Computed values

[r2SCAN+rVV10] Amm2 BaTiO3 (010) covered by Cmce BaSiN2 (010): work of separation = 0.551 J m-2, shortest interatomic distance across the interface = 2.68 Å, interfacial dipole shift = -1.53 eV
[r2SCAN+rVV10] I-42d ZnGeAs2 (110) covered by I-42d CuAlSe2 (110): work of separation = 1.37 J m-2, shortest interatomic distance across the interface = 2.33 Å, interfacial dipole shift = 0.0435 eV
[r2SCAN+rVV10] Fd-3m YRh2(100) on Pa-3 PdAs2(100): work of separation = 2.71 J m-2, shortest interatomic distance across the interface = 2.39 Å, work function of YRh2 minus that of PdAs2 = -0.820 eV
[r2SCAN+rVV10] Pm-3m NiAl(110) on P63/mmc V2AlC(0001): work of separation = 4.49 J m-2, shortest interatomic distance across the interface = 2.45 Å, work function of NiAl minus that of V2AlC = 0.0268 eV
[r2SCAN+rVV10] Fm-3m Cu (111) covered by P63/mmc Sr (0001): work of separation = 1.95 J m-2, shortest interatomic distance across the interface = 2.75 Å, work function of Sr minus that of Cu = -2.24 eV
[r2SCAN+rVV10] P42/mnm SnO2 (101) covered by I4/mcm CsN3 (110): work of separation = 0.250 J m-2, shortest interatomic distance across the interface = 3.06 Å, interfacial dipole shift = -2.38 eV
[r2SCAN+rVV10] Pm-3m NbIr3 (100) covered by Cmcm ScGe (010): work of separation = 4.75 J m-2, shortest interatomic distance across the interface = 2.57 Å, work function of ScGe minus that of NbIr3 = -2.04 eV
[r2SCAN+rVV10] P63/mmc Nb2GaC (0001) covered by Pm-3n Nb3Au (100): work of separation = 4.87 J m-2, shortest interatomic distance across the interface = 2.77 Å, work function of Nb3Au minus that of Nb2GaC = -0.243 eV